Calculated properties

| Compound | Case | Method | Remark | Result |
|---|---|---|---|---|
| conversion of [In(C6H5O7)(H2O)4] to [In(C6H5O7)(OH)(H2O)2]⁻ in water by H⁺ dissociation coupled with H2O elimination | ligand, in any protonation state: citrate | PBE0-D3(BJ)/SMD//B3LYP-D4 with 12 explicit outer waters | the same calculation in ωB97M-V/SMD missed its lab check; the method's mean absolute error on like measurements is 2.2 log units | pK_a at 25 °C 1.0 |
| dissociation step [PdCl(H2O)3]⁺ = [PdCl(OH)(H2O)2] + H⁺ (aqueous) | - | LC-ωPBE-D3(BJ)/SMD//B3LYP-D4 with no outer waters and a literature proton hydration energy | the same calculation in ωB97M-V/SMD missed its lab check; the method's mean absolute error on like measurements is 4.1 log units | pK_a at 25 °C 3.0 |
| [Pb(NH2OH)(H2O)5]²⁺ = [Pb(NH2OH)(OH)(H2O)2]⁺ + 2 H2O + H⁺ (aqueous) | ligand, in any protonation state: hydroxylamine | r2SCAN-D4/SMD//B3LYP-D4 with 12 explicit outer waters | the same calculation in ωB97M-V/SMD missed its lab check; the method's mean absolute error on like measurements is 2.6 log units | pK_a at 25 °C 6.4 |
| conversion of [Cu(C2O4)(H2O)4] to [Cu(C2O4)(OH)(H2O)2]⁻ in water by H⁺ dissociation coupled with H2O elimination | ligand, in any protonation state: oxalate | ωB97M-V/C-PCM//B3LYP-D4 with no outer waters and a literature proton hydration energy | the same calculation in ωB97M-V/SMD missed its lab check | pK_a at 25 °C 7.9 |
| H⁺ release from C2H4O2S forming C2H3O2S⁻ in aqueous medium | ligand, in any protonation state: thioglycolate | DLPNO-CCSD(T)/CBS//B3LYP-D4 plus ωB97M-V/SMD solvation with no outer waters and a literature proton hydration energy | the same calculation in ωB97M-V/SMD missed its lab check; the method's mean absolute error on like measurements is 3.2 log units | pK_a at 25 °C 7.2 |
| ionization of [SnF3(OH)(H2O)2] in water to its conjugate base [SnF3(OH)2(H2O)]⁻ and H⁺ | - | r2SCAN-D4/SMD//B3LYP-D4 with 12 explicit outer waters | the same calculation in ωB97M-V/SMD missed its lab check; the method's mean absolute error on like measurements is 2.6 log units | pK_a at 25 °C 3.0 |
| H⁺ release from C6H15NO3 forming C6H14NO3⁻ in aqueous medium | ligand, in any protonation state: triethanolamine | r2SCAN-D4/SMD//B3LYP-D4 with 12 explicit outer waters | the method's mean absolute error on like measurements is 2.0 log units | pK_a at 25 °C 10.3 |
| H⁺ release from aqueous [ZnF(H2O)5]⁺ with elimination of H2O to form dissolved [ZnF(OH)(H2O)3] | - | PBE0-D3(BJ)/SMD//B3LYP-D4 with no outer waters and a literature proton hydration energy | the same calculation in ωB97M-V/SMD missed its lab check; the method's mean absolute error on like measurements is 4.1 log units | pK_a at 25 °C 9.6 |
| the aqueous equilibrium [Zn(C6H6O7)(H2O)3] ⇌ [Zn(C6H5O7)(H2O)3]⁻ + H⁺ | ligand, in any protonation state: citrate | ωB97M-V/SMD//B3LYP-D4 with 12 explicit outer waters | this method missed its lab check; the method's mean absolute error on like measurements is 1.6 log units | pK_a at 25 °C 3.4; ΔG° of reaction at 25 °C 19.1 kJ/mol |
| conversion of [MoO2(C2HO4)2(H2O)2] to [MoO2(C2H2O4)(C2O4)(OH)]⁻ in water by H⁺ dissociation coupled with H2O elimination | ligand, in any protonation state: oxalate | r2SCAN-D4/SMD//B3LYP-D4 with no outer waters and a literature proton hydration energy | the same calculation in ωB97M-V/SMD missed its lab check; the method's mean absolute error on like measurements is 4.0 log units | pK_a at 25 °C -10.2 |
| dissociation step [Zn(C2HO4)(H2O)4]⁺ = [Zn(C2O4)(H2O)4] + H⁺ (aqueous) | ligand, in any protonation state: oxalate | PBE0-D3(BJ)/SMD//B3LYP-D4 with no outer waters and a literature proton hydration energy | the same calculation in ωB97M-V/SMD missed its lab check; the method's mean absolute error on like measurements is 4.1 log units | pK_a at 25 °C 1.0 |
| loss of H⁺ from [Co(C3H4N2)(H2O)5]²⁺ to form [Co(C3H4N2)(OH)(H2O)4]⁺ in aqueous solution | ligand, in any protonation state: pyrazole | LC-ωPBE-D3(BJ)/SMD//B3LYP-D4 with no outer waters and a literature proton hydration energy | the same calculation in ωB97M-V/SMD missed its lab check; the method's mean absolute error on like measurements is 4.1 log units | pK_a at 25 °C 11.1 |
| ionization of [Ir(OH)4(H2O)2] in water to its conjugate base [Ir(OH)5(H2O)]⁻ and H⁺ | - | r2SCAN-D4/SMD//B3LYP-D4 with 12 explicit outer waters | the same calculation in ωB97M-V/SMD missed its lab check; the method's mean absolute error on like measurements is 2.6 log units | pK_a at 25 °C 4.8 |
| the aqueous equilibrium [Pt(NH3)2(H2O)2]²⁺ ⇌ [Pt(NH3)2(OH)(H2O)]⁺ + H⁺ | - | ωB97M-V/SMD//B3LYP-D4 with 12 explicit outer waters | this method missed its lab check; the method's mean absolute error on like measurements is 1.6 log units | pK_a at 25 °C 4.7; ΔG° of reaction at 25 °C 26.8 kJ/mol |
| the aqueous equilibrium [CrO2(O2)(H2O)] ⇌ [CrO2(O2)(OH)]⁻ + H⁺ | ligand, in any protonation state: peroxide | LC-ωPBE-D3(BJ)/SMD//B3LYP-D4 with no outer waters and a literature proton hydration energy | the same calculation in ωB97M-V/SMD missed its lab check; the method's mean absolute error on like measurements is 4.1 log units | pK_a at 25 °C -1.5 |
| dissociation step [Ti(OH)2(H2O)4]⁺ = [Ti(OH)3(H2O)3] + H⁺ (aqueous) | - | ωB97M-V/C-PCM//B3LYP-D4 with no outer waters and a literature proton hydration energy | the same calculation in ωB97M-V/SMD missed its lab check | pK_a at 25 °C 6.8 |